A surface Ru atom (bonded to 9 Ru, and to Cl of the adsorbate; level with the adsorbate-free surface's top heavy atom; one of 7 alike) beside reacted WCl6 (split into Cl4W (on Ru) and 2 × Cl (on Ru)) on bare Ru(0001) (coverage 0.99 per nm²) was studied in PBEsol ΔSCF on r2SCAN+rVV10 geometries (remark: its lab check passed, but had no case like this; other products may be lower), where its Ru 3d5/2 BE (vs. E_F, one-point calibration to experiment) equals 279.76 eV and its E_B(Ru 3d5/2) − E_B(substrate Ru 3d5/2) equals -0.23 eV.
Within RPBE ΔSCF on r2SCAN+rVV10 geometries, a surface Ru atom (bonded to 6 Al and 4 Ru, and to C of the adsorbate; 0.1 Å above the adsorbate-free surface's top heavy atom) beside intact adsorbed NiCp2 on bare RuAl(110) (coverage 1.00 per nm²) (remark: its lab check passed, but had no case like this; partly dissociated, with a bond stretched by over 18%; its calibration, in a metal, may not carry over) is found to have a Ru 3d5/2 BE (vs. E_F, one-point calibration to experiment) of 278.80 eV.